Simulation summary

Task: estimate the rev-vdW-DF2 result for the band of the O-H stretch of hydrogen-bonded OH bonded to Si (the higher in wavenumber of 2 such; one mode per cell) at the reacting site after the step O-SiMe3* + SiH(NMe2)3 → O-SiH(NMe2)2* + SiMe3(NMe2) (earlier: SiMe3(NMe2) binds at O-H and loses NMe2 as HNMe2) on α-cristobalite SiO2(101) with 4.9 single silanols per nm² (1.6 nm² cell) (remark: such values missed their lab check in r2SCAN+rVV10; the product may have lower forms).
Answer: harmonic wavenumber 3363 cm-1